Simulation summary

* wurtzite Zn0.67Mg0.33O doped with Si (2.08% of cation sites), charge-compensated by cation vacancies (2.08% of cation sites), 0 GPa, one Zn30Mg16SiO48 quasirandom supercell, spatially uniform +P to −P switching through P6_3/mmc: r2SCAN+rVV10 (remark: this method missed its lab check; real films switch at far lower fields) ideal coercive field from the steepest point of the switching energy profile, forward 11.0 MV/cm, backward intrinsic coercive field (maximum-slope estimate from the switching path) 9.8 MV/cm
* Ti-doped polar orthorhombic ZrO2 (Pca2₁) with Ti on 12.5% of cation sites, (111) film, -2% biaxial strain, Zr28Ti4O64 SQS cell, homogeneous polarization switching with polar and spacer layers interchanged: PBEsol (remark: the same calculation in r2SCAN+rVV10 missed its lab check; real films switch at far lower fields) ideal coercive field from the steepest point of the switching energy profile, forward 7.8 MV/cm, backward intrinsic coercive field (maximum-slope estimate from the switching path) 6.5 MV/cm
* Hf0.5Zr0.5O2 (polar orthorhombic, No. 29) doped with Mg and Ta on 3.12% and 6.25% of the cation sites respectively, σ = 0, Zr15Hf14Ta2MgO64 SQS (one configuration), homogeneous P reversal through Pbcm, O anions traversing the metal planes: LDA (remark: the same calculation in r2SCAN+rVV10 missed its lab check; real films switch at far lower fields) ideal coercive field from the steepest point of the switching energy profile, forward 15.9 MV/cm, backward intrinsic coercive field (maximum-slope estimate from the switching path) 16.0 MV/cm
* GaN (wurtzite), Sr content 12.5% and Sn content 12.5% of cation sites, 0 GPa, one Ga36Sr6Sn6N48 quasirandom supercell, spatially uniform +P to −P switching through P6_3/mmc: r2SCAN+rVV10 (remark: this method missed its lab check; real films switch at far lower fields) ideal coercive field from the steepest point of the switching energy profile, forward 36.1 MV/cm, backward intrinsic coercive field (maximum-slope estimate from the switching path) 33.6 MV/cm